First-principles data

Formula & Case & Theory & Remark & Bond length C-O [Å] & Shortest bond length C-C [Å] & Longest bond length C-C [Å] & Height above the adsorbate-free surface's top heavy atom [Å] \\
\hline
non-crystalline HfO$_{2}$ carrying 6.7 fluorine atoms per nm² of surface & C atom (bonded to O and 2 C; one of 2 alike) of intact adsorbed acetylacetone (enol), at a coverage of 0.84/nm² & r2SCAN+rVV10 & one small patch, and a learned potential made the glass; the surface is metastable, as it has a lower form & 1.33 & 1.38 & 1.48 & -0.5 \\